DFT results

LDA run on P (space group Amm2), neutral copper at an interstitial site (Cu_i), 24-atom cell finished: computed widest gap near the Fermi level = 0.585 eV, computed gap between filled and empty levels = 0.000 eV; vs experiment: undoped P (black phosphorus, Cmce): band gap = 0.3 eV (direct)
PBEsol run on Y3As2Bi(10-10) surface (space group P-3m1), 3.6 Å film finished: work function = 3.98 eV
r2SCAN run on TaGaSrO5 (space group C2/c) finished: volume = 13.7 Å³ per atom
RS-DDH run on Sc3Al3N2O6 (space group C2/m), neutral Sc vacancy (6-fold site), 28-atom cell (remark: doubtful) finished: computed widest gap near the Fermi level = 1.589 eV
HISS run on ordered Sc0.875In0.125N (space group Pmmm), neutral indium-on-scandium antisite (InSc) (site 1 of 4), 32-atom cell finished: computed widest gap near the Fermi level = 2.129 eV, computed gap between filled and empty levels = 2.129 eV
PBEsol run on SnAu2In2(010) surface (space group P21/m), 4.7 Å film finished: density of states within about 0.2 eV of the Fermi level = 0.675 states/eV per atom
r2SCAN run on Al4Ni2ScCa (space group Amm2) finished: formation energy = -0.56 eV per atom
PBEsol+DMFT run on CuSr2P2O8 (space group C2/m), arsenic dopant on a phosphorus site (AsP), 1 in 4 (remark: not the ground state) finished: largest lasting moment of a d shell in the paramagnet = 0.853 μB, largest instantaneous moment of a d shell = 0.936 μB
BEEF-vdW run on SnNiHf4 (space group P4/mcc) finished: density of states within about 0.4 eV of the Fermi level = 1.084 states/eV per atom
MS1 run on HfTi2Te6, Bi substituting for Ti in a sheet, 1 in 8 (remark: doubtful: it includes the strain energy of another functional's geometry) finished: substitution energy = 2.23 eV
PBEsol run on Fr5HF4 (space group I4/m), neutral vacancy on the francium sublattice (VFr) (next to 4 F and 2 H), 30-atom cell finished: net spin moment of the cell = 1 μB, largest spin moment on one atom = 0.319 μB
SOGGA run on YbCsS2 (space group P63/mmc), selenium dopant on a sulfur site (SeS), 1 in 16 (remark: doubtful: it includes the strain energy of another functional's geometry) finished: substitution energy = 0.40 eV
MACE-MPA-0 (machine-learned potential) run on Cu2AgInCo (space group Cmcm) (remark: doubtful: the cell and its end members may not have kept one structure) finished: energy of mixing from CoAg2Cu2 and CoIn2Cu2 in the I4/mmm structure = -41.83 meV/atom
HISS run on L12 Rh3Nb, copper dopant on a rhodium site (CuRh), 4.17% Cu finished: density of states within about 0.4 eV of the Fermi level = 0.395 states/eV per atom
r²SCAN+rVV10 run on V3NbTe8 (space group R-3m) finished: volume = 27.0 Å³ per atom
r²SCAN+rVV10 run on CuNi4Pt5(110) surface (space group P4/mmm), 7.6 Å film finished: magnetic moment = 0.58 μB per atom
r²SCAN+rVV10 run on TlWOBr4 (space group C2/m), neutral vacancy on the oxygen sublattice (VO), 28-atom cell, from the pure elements (remark: doubtful) finished: formation energy = 5.68 eV
PBEsol run on ordered Ba0.5Sr0.5NiZnGe2 (space group C222) finished: density of states within about 0.4 eV of the Fermi level = 0.499 states/eV per atom, shear modulus (Hill average) = 34.30 GPa, Young's modulus (Hill average) = 89.38 GPa, highest zone-centre vibration of the computed cell = 231.7 cm⁻¹, energy of mixing from SrNiZnGe2 and BaNiZnGe2 in the I-4m2 structure = 5.369 meV/atom, Poisson's ratio (Hill average) = 0.303
PBEsol run on BaPdN (space group P42/mmc), neutral N vacancy, 24-atom cell, from the pure elements finished: formation energy = 1.85 eV
LDA run on PbCa2I6 (space group P-31m), nanosheet, 2 layers finished: ionization energy = 6.64 eV
HSEsol run on NiTiSrAs2(100) surface (space group I-4m2), 5.9 Å film (remark: doubtful) finished: spin polarisation near the Fermi level = -52.80 %
r²SCAN-L run on ordered Mg0.5Zn0.5Sc(110) surface (space group P4mm), 8.9 Å film finished: density of states within about 0.2 eV of the Fermi level = 1.138 states/eV per atom
HISS run on BaCuSe2, (001) film, about 9 Å thick (on the ordered crystal's own axes), with Te for the outermost Se finished: work function = 6.02 eV
r2SCAN run on AgPdSr2 (space group P21/m), neutral vacancy on the palladium sublattice (VPd), 32-atom cell finished: density of states within about 0.4 eV of the Fermi level = 0.480 states/eV per atom
SevenNet-l3i5+D3(BJ) (machine-learned potential) run on La2LuScO6 (space group P3m1) finished: lowest optical phonon at the zone centre (negative if imaginary) = 57.66 cm⁻¹
PBEsol run on SnZn5Ca6 (space group Immm) finished: volume = 24.2 Å³ per atom
HSE06 run on AlAgRuMo5 (space group Pmm2), neutral oxygen at an interstitial site (O_i), 32-atom cell, from the pure elements (remark: doubtful: it includes the strain energy of another functional's geometry) finished: formation energy = -1.11 eV
HSE06+D3 run on ZnAs2F12 (space group P-1), nanosheet, 2 layers finished: mean distance to the nearest neighbour = 1.761 Å, height between the outermost atoms = 15.22 Å, mean spacing of the layers = 8.344 Å
SCAN+rVV10 run on ordered Mg0.5Hg0.5Se (space group Pmn21) finished: computed widest gap near the Fermi level = 0.687 eV, computed gap between filled and empty levels = 0.687 eV
PBEsol run on Pd2Te3(10-10) surface (space group P-3m1), 7.1 Å film finished: surface energy = 0.47 J/m²
r2SCAN run on Ta5Cu (space group C2/m), (110) surface, 6.4 Å film finished: density of states within about 0.2 eV of the Fermi level = 0.942 states/eV per atom
r2SCAN run on NbMoS2Se2 (space group Imm2) finished: density of states within about 0.4 eV of the Fermi level = 0.349 states/eV per atom